Computed values

Calculations on a near-interface V_O–N complex for SiO2 on Si0.75Ge0.25(001) pseudomorphically strained to Si (distance from interface 1 into the Si0.75Ge0.25: 0.3 Å) with DFT (r2SCAN) (remark: one site in one model; not checked against measurements) yield a passivation reaction energy (negative if exothermic) exchanging atoms with N2 molecules (Fermi level at mid-gap of Si0.75Ge0.25) of -1.46 eV and a passivation reaction energy (negative if exothermic) from NH3, releasing 3/2 H2 (Fermi level at mid-gap of Si0.75Ge0.25) of -0.47 eV. Calculations on gaseous Rh(CO)2(NO) (name: dicarbonyl(nitrosyl)rhodium) with binary-encounter-Bethe (BEB) theory on G0W0 levels//ωB97X-D3(BJ) (remark: not checked against measurements) yield a peak total electron-impact ionization cross section of 15.6 Å² and an electron energy at the peak of the ionization cross section of 87 eV. Calculations on Mg/Ir(100), single adatom at a close-packed step with r2SCAN+rVV10 yield an energy at the step's foot relative to the terrace of -0.312 eV. With r2SCAN+rVV10, we obtain for the reaction Si-C + H2 → Si-H + H-C of one molecule with one Si-C bond in a-SiCN:H with 21 at.% H (modeled as Si46N32C26H28) (after reaction at one Si–C bond (2.09 Å) chosen for its low-lying transition state, where the attacked Si had 2 N and 2 C neighbors and the leaving C had 1 H and 3 Si, at 101°, 111° and 129° to the bond) (remark: the glass is a bond-switching model) a distance from the attacked Si to the leaving C of 3.28 Å, a distance from the attacked Si to the molecule's attacking H of 1.46 Å, a distance from the molecule's attacking H to the transferred H of 1.45 Å and a distance from the leaving C to the transferred H of 1.08 Å.